Simulation summary

Crystal; Space group; Functional; Result
CrCs4SiBr12; No. 166; DFT (PBEsol); magnetization M 0.12 Bohr magnetons per atom
Ca6SO2Cl6; No. 162; MGGAC; average electron effective mass 0.84 mₑ